Calculated properties

Task: estimate the DFT-r2SCAN result for Al7GeC4O4 in R3m, No. 160 (middle dopant–dopant configuration).
Answer: minimum distance between the two germanium atoms 4.233 Å

Task: estimate the DFT-r2SCAN result for In7GeN6As2 in P1, No. 1 (middle dopant–dopant configuration).
Answer: minimum distance between the two germanium atoms 4.096 Å

Q: What does DFT-r2SCAN give for Ag25Ge2 in Immm (close pair)?
A: The minimum distance between the two germanium atoms is 2.988 Å.